DFT results

r²SCAN+rVV10 predicts that PbBa3S4 (Pm-3m) has a volume of 31 Å^3/atom.
r2SCAN gives PdMg5Sr (Cmcm) a volume of 24 Å^3/atom.
r2SCAN gives Al5ZrHfSi (Pmm2) a volume of 17 Å^3/atom.
r2SCAN gives Pt2ThB2C (I4/mmm) a volume of 13 Å^3/atom.
r2SCAN predicts that NiFeZr2Sb2 (I-42d) has a volume of 19 Å^3/atom.
r2SCAN predicts that MoNb5B12 (P6/mmm) has a volume of 9 Å^3/atom.
r²SCAN+rVV10 predicts that Na2SiC2O4F6 (P-3m1) has a volume of 17 Å^3/atom.
r²SCAN+rVV10 gives LuFrO2 (Pbca) a volume of 23 Å^3/atom.